At the r2SCAN+rVV10 level, BiSr2H (P4/nmm) shows a density of 5.75 g/cm³, an energy above competing phases of -27 meV/atom and a cohesive energy of 3.19 eV/atom.
At the r2SCAN+rVV10 level, Ca15Bi32GeO64 (C2/m) shows a density of 7.37 g/cm³, an energy above competing phases of 55 meV/atom and a cohesive energy of 4.53 eV/atom.
According to DFT-r2SCAN, La4Sb3S (P2/c) has a density of 6.03 g/cm³, an energy above competing phases of 29 meV/atom, a cohesive energy of 5.01 eV/atom and a states at Fermi level of 0.30 per eV per atom.
According to DFT-r2SCAN, ZnCu6Si (P-6m2) has a density of 8.41 g/cm³, an energy above competing phases of 11 meV/atom, a cohesive energy of 3.76 eV/atom and a states at Fermi level of 0.29 per eV per atom.